## C2H5* → CH3* + CH2* on Al-terminated NiAl(100)
RPBE//rev-vdW-DF2 results
remark: not checked against measurements
energy change of the surface reaction, each species adsorbed on its own: -0.54 eV

## the reaction Mo(NH2)(PF3)3* → Mo(PF3)3* + NH2* on Mo/N-terminated β-Mo2N(001)
RPBE//rev-vdW-DF2 results
remark: this method puts whole depositions too far uphill
energy change of the surface reaction, each species adsorbed on its own: 0.36 eV

## bare hexagonal La2O3(0001), etch step *LaF + HF(g) → *LaF-F + H (on 1 O) (HF splitting its H-F bond; once the site has reacted with 1 HF), 1.20 nm² cell
r2SCAN+rVV10 results
remark: not checked against measurements
product energy relative to the separated reactants: -1.67 eV
energy of the same dissociation from the separated reactants to its lowest product found, which may be bonded otherwise than in the equation: -2.13 eV

## RuAl(110) with 4.0 Cl per nm² on its terrace, etch step *RuCl3 + *Cl → RuCl4(g) (the Ru is an adatom, and takes Cl from the terrace), 1.00 nm² cell
rev-vdW-DF2//r2SCAN+rVV10 results
remark: not checked against measurements; its electronic state is in doubt; r2SCAN+rVV10's magnetism here may be an artefact
energy change of the surface reaction up to the adsorbed products, without desorption: -0.50 eV

## 2×1-reconstructed Si(001) with rebonded SB steps and no spectator adsorbates, reaction CH3* + H* → CH4(g) (recombinative desorption) at two neighbouring rebonded atoms at a step's foot (Ge-CH3 and Ge-H), 4.73 nm² cell
RPBE//r2SCAN+rVV10 results
remark: not checked against measurements; a structure isn't fully relaxed; the steps were kept buckled, though a level form with spins is lower in some methods
pre-desorption reaction energy (to adsorbed products): 0.72 eV

## Si3H8* dissociation to SiH3SiH2* and SiH3* on the Si-terminated Mo3Si(110) surface at a precoverage of 14.8 F nm⁻², 1.35 nm² cell
optB88-vdW//rev-vdW-DF2 results
remark: not checked against measurements; the surface itself rearranges; the layer rearranges into a lower form than its reference; it may split as it lands; the layer rearranges into a higher form than its reference, and a lower one may exist; the layer has a lower arrangement that the search missed; may include a further rebuilding of the surface
energy change of the surface reaction, each species adsorbed on its own: 0.12 eV

## formation of C* and F* from surface-bound CF on the (0001) facet of Ru with preadsorbed N at an areal density of 5.9 nm⁻², 1.02 nm² cell
r2SCAN+rVV10//rev-vdW-DF2 results
remark: not checked against measurements
energy change of the surface reaction, each species adsorbed on its own: 0.37 eV

## a-SiO2, surface OH number density = 4.1 per nm², etch step (*O)2Si(OH)2 + H2O(g) → (*O)Si(OH)3 + *OH (H2O breaking the Si-O back bond), at a site where one Si atom starts bonded to O at 1.60, O at 1.63, O at 1.64, O at 1.64 Å, 1.45 nm² cell
RPBE//r2SCAN+rVV10 results
remark: not checked against measurements; one patch of a glass that a learned potential made; one site of one small amorphous model; the surface is metastable, as it has a lower form
reaction energy relative to the separated reactants: 0.23 eV
reaction energy ΔE = E(product) − E(separated reactants), most favorable site found: -0.40 eV